Computed values

Crystal & Space group & System & Theory & Remark & ΔE$_{sub}$ [eV] \\
\hline
La$_{3}$Ru & Pnma & Os-for-Ru substitution, sublattice concentration 1/8 & DFT-r2SCAN & - & 0.33 \\
Ca2MgPt4Al3 & P-4m2 & Zn substituting for Mg, 1 in 4 & DFT-r2SCAN & - & 0.12 \\
LaAu10Ag2 & P-1 & Cd substituting for Au (site 5 of 6), 1 in 20 & DFT-r2SCAN & - & -0.32 \\
MgAg$_{6}$Bi & P$\bar{6}$m2 & Au-for-Ag substitution (site 2 of 2), sublattice concentration 1/18 & DFT (LDA) & doubtful: it includes the strain energy of another functional's geometry & -0.30 \\
HfPt$_{2}$SSe$_{5}$ & P3m1 & Te-for-Se substitution (site 5 of 5), sublattice concentration 1/20 & r2SCAN+D3(BJ) & - & 0.96 \\
MgBeSn$_{2}$P$_{4}$ & I$\bar{4}$ & In-for-Mg substitution, sublattice concentration 1/4 & DFT (LDA) & doubtful: it includes the strain energy of another functional's geometry & 1.17 \\
Ca$_{3}$Ni$_{2}$Sn$_{4}$ & C2/m & Ga-for-Sn substitution (9-fold site), sublattice concentration 1/16 & r2SCAN+rVV10 & - & 0.00 \\
NbMo3Fe8 & P3m1 & Mn substituting for Fe (site 4 of 4), 1 in 24 & DFT-HSE06 & doubtful: it includes the strain energy of another functional's geometry & 1.17 \\
Cd$_{6}$S$_{4}$SeTe & P1 & Zn-for-Cd substitution (next to 3 S and 1 Se), sublattice concentration 1/24 & DFT-PBEsol & - & -0.06 \\
ordered Cd$_{0.5}$Zn$_{0.5}$S$_{0.875}$Se$_{0.125}$ & P3m1 & Cu-for-Zn substitution (site 3 of 4), sublattice concentration 1/12 & DFT-PBEsol & - & 1.81 \\
davemaoite (monocalcium silicate) & Pm$\bar{3}$m & Rh-for-Si substitution, sublattice concentration 1/8 & BLYP & - & 6.73 \\
Zr$_{3}$CAs & Cmcm & Al-for-As substitution, sublattice concentration 1/6 & optPBE-vdW & doubtful: it includes the strain energy of another functional's geometry & 2.10 \\
V$_{6}$PtGa & Pm$\bar{3}$ & Al-for-Ga substitution, sublattice concentration 1/4 & DFT-HSE06 & - & 0.09 \\
LaAuOS & P21 & N substituting for O (site 2 of 2), 1 in 8 & DFT-r2SCAN & - & 5.31 \\
CaO (calcia) & - & Ge-for-O substitution, sublattice concentration 1/27 & DFT-HSE06 & doubtful: it includes the strain energy of another functional's geometry & 10.81 \\
Mg$_{2}$CuGa$_{8}$ & Cmmm & In-for-Ga substitution (site 1 of 3), sublattice concentration 1/24 & r2SCAN+D4 & - & 0.12 \\